Formula, Space group, System, Theory, Average distance d_avg from Y to the 12 nearest atoms [Å]
LaYRh2As2, Pmm2, 2 + 2 superlattice, DFT-r2SCAN, 3.159